Within MACE-MPA-0 (machine-learned potential), the (100) surface plane of LaNiO4Sr [#107] (5.7 Å film) is found to have a surface energy σ of 1.15 J/m^2. Within PBEsol, an indium-for-magnesium substitution in Mg2MoPd9 [#123] (1 in 8) is found to have an electronic density of states near the Fermi level (within about 0.4 eV) of 0.751 states/eV per atom. The (100) surface plane of α-O4Sr2V [#139] (7.6 Å film) was studied in vdW-DF, where its electronic density of states near the Fermi level (within about 0.2 eV) equals 0.250 states/eV per atom, its spin polarisation in the vicinity of the Fermi level equals 74.14 % and its largest local magnetic moment (spin contribution) equals 1.239 Bohr magnetons. The (010) surface plane of ordered Rb0.5Na2.5As [#71] (4.5 Å film) was studied in sX-LDA, where its ionization energy equals 2.89 eV.